First-principles data

2H-WS2 (space group P63/mmc) (+1.2% shear strain between [1-100] and [0001]) was studied in DD-r²SCANH, where its calculated band gap equals 1.66 eV. Experiment gives unstrained WS2 (2H, P63/mmc) a band gap of 1.35 eV (bulk).

Within evGW0@r²SCAN, InAl$_7$As$_7$P (space group #8) is found to have a calculated band gap of 1.92 eV.

Within r2SCAN, tetragonal silver thiogallate (remark: doubtful: two programs disagree under PBEsol) is found to have a calculated band gap of 1.54 eV. In experiments on it, the band gap is 2.56 eV.

In$_4$BNAs$_4$ (space group #160) (at the lattice parameters of In$_4$BNP$_4$) was studied in HSE06, where its calculated band gap equals 0.00 eV.

Within HSE03, LaCo$_2$As$_2$ (space group #139) is found to have a calculated band gap of 0.00 eV.

ordered Sn$_{0.5}$Si$_{0.5}$N (space group #46) (5 GPa) was studied in PBEsol, where its calculated band gap equals 0.36 eV.

Within TM, MgHgSe2 (space group P-4m2) is found to have a calculated band gap of 0.65 eV.

Nb$_3$Ru$_6$AlAg$_2$ (space group #71) was studied in HSE03, where its calculated band gap equals 0.00 eV.

Within HSE12s, Ru$_7$Ni (space group #10) (at the lattice parameters of Fe$_7$Ni) is found to have a calculated band gap of 0.00 eV.

Within rev-vdW-DF2, TiPtSn$_2$S$_8$ (space group #10) is found to have a calculated band gap of 0.25 eV.

C$_8$H$_4$Sb$_2$ (space group #14) was studied in TASK, where its calculated band gap equals 1.00 eV.

LiAuH$_2$S$_2$ (space group #6) (9 GPa) was studied in HSE06, where its calculated band gap equals 1.76 eV.

Ag (space group Im-3m) (+1.2% uniaxial strain along [001]) was studied in HSE12s, where its calculated band gap equals 0.00 eV. Measurements on unstrained Ag (Fm-3m) find a band gap of 0 eV (a metal, no gap).

Ta$_2$HfS$_2$Se$_4$ (space group #156) was studied in r²SCAN+rVV10, where its calculated band gap equals 0.00 eV.

LuMoN$_3$ (space group #40) was studied in PBEsol, where its calculated band gap equals 0.91 eV.

YSn$_2$ (space group #63) (-1.2% biaxial strain parallel to (001)) was studied in PBEsol, where its calculated band gap equals 0.00 eV.